DFT results

At the transition-state theory on HSE06-D3(BJ)//r2SCAN+rVV10 level, the reaction N-H* + MoO2(acac)2 → N-MoO2(acac)* + Hacac (MoO2(acac)2 = bis(acetylacetonato)dioxomolybdenum) on amorphous Si3N4 with 4.3 NH2 and 4.3 NH per nm² (2.33 nm² cell, gas at 10 Pa) (remark: not checked against measurements; its edge-sharing tetrahedra may be unusually reactive; one patch of a glass that a learned potential made; the slab has a lower form) shows an Arrhenius activation energy for desorption of the gaseous product at 250 °C of 0.56 eV and a log10 of the rate coefficient for desorption of the gaseous product in s⁻¹ at 250 °C of 12.9.
According to transition-state theory on HSE06-D3(BJ)//r2SCAN+rVV10, the reaction O-H* + Si2Cl6 → O-Si(SiCl3)Cl2* + HCl on amorphous SiO2 with 4.1 OH per 100 Å² of surface (surface cell area 1.45 nm², p = 10 Pa) (remark: not checked against measurements; one patch of a glass that a learned potential made; the slab has a lower form) has an Arrhenius activation energy for desorption of the gaseous product at 250 °C of 0.32 eV and a log10 of the rate coefficient for desorption of the gaseous product in s⁻¹ at 250 °C of 12.0.
According to transition-state theory on HSE06-D3(BJ)//r2SCAN+rVV10, the reaction O-H* + RuCp2 → O-Ru(C5H5)* + CpH (RuCp2 = bis(cyclopentadienyl)ruthenium) on amorphous HfO2 with 6.7 OH per 100 Å² of surface (surface cell area 1.19 nm², p = 10 Pa) (remark: not checked against measurements; one patch of a glass that a learned potential made) has an Arrhenius activation energy for desorption of the gaseous product at 250 °C of 1.00 eV and a log10 of the rate coefficient for desorption of the gaseous product in s⁻¹ at 250 °C of 8.4.
At the transition-state theory on HSE06-D3(BJ)//r2SCAN+rVV10 level, the reaction C3H9OSi* + H2O → C3H10OSi + OH* at a full inhibitor layer of (dimethylamino)trimethylsilane (bound by SiMe3(NMe2) + H* → SiC3H9* + C2H7N; 2.7 per nm²) on amorphous Al2O3 with 7.2 OH per 100 Å² of surface (surface cell area 1.11 nm², p = 10 Pa) (remark: r2SCAN+rVV10 missed its lab check on layers' densities and losses; one patch of a glass that a learned potential made; other bonds change too; the slab has a lower form) shows an Arrhenius activation energy for desorption of the gaseous product at 250 °C of 0.80 eV and a log10 of the rate coefficient for desorption of the gaseous product in s⁻¹ at 250 °C of 10.5.
According to transition-state theory on optB88-vdW//r2SCAN+rVV10, the reaction Ru(tmm)(CO)3 → Ru(tmm)(CO)2* + CO (Ru(tmm)(CO)3 = tricarbonyl(trimethylenemethane)ruthenium) at a full inhibitor layer of bis(dimethylamino)dimethylsilane (bound by SiMe2(NMe2)2 + H* → SiC4H12N* + C2H7N; 1.4 per nm²), less one molecule per cell, on Cu2O(100) with 5.6 bridging OH per 100 Å² (model for the native oxide on copper) (surface cell area 1.43 nm², p = 10 Pa) (remark: not checked against measurements; with estimated vibrations) has an Arrhenius activation energy for desorption of the gaseous product at 250 °C of 0.31 eV and a log10 of the rate coefficient for desorption of the gaseous product in s⁻¹ at 250 °C of 12.8.
At the transition-state theory on ωB97M-V//r2SCAN+rVV10 level, the reaction [C4H12NSi]H* + Hf(NMe2)4 → [C4H12NSi]Hf(NMe2)3* + HNMe2 (Hf(NMe2)4 = tetrakis(dimethylamido)hafnium) at a full inhibitor layer of bis(dimethylamino)dimethylsilane (bound by SiMe2(NMe2)2 + 2 H* → SiC4H13N* + C2H7N; 2.0 per nm²) on amorphous WO3 with an OH density of 4.1 nm⁻², as a model of native W oxide (surface cell area 1.46 nm², p = 10 Pa) (remark: not checked against measurements; one patch of a glass that a learned potential made; other bonds change too; the reference layer relaxed to a lower form; with estimated vibrations) shows an Arrhenius activation energy for desorption of the gaseous product at 250 °C of 0.93 eV and a log10 of the rate coefficient for desorption of the gaseous product in s⁻¹ at 250 °C of 8.2.